First-principles data

## α-ThSi2-type LaGe<sub>2</sub>, r2SCAN lattice parameters and atomic positions
r2SCAN+SOC + Boltzmann transport with a constant mean free path results
remark: the same calculation in r2SCAN missed its lab check
n<sub>H</sub>(295 K) from the magnitude of the mean Hall coefficient: 0.989 ×10²² cm⁻³
μ<sub>H</sub>(295 K) per nm of mean free path: 3.26 cm²/Vs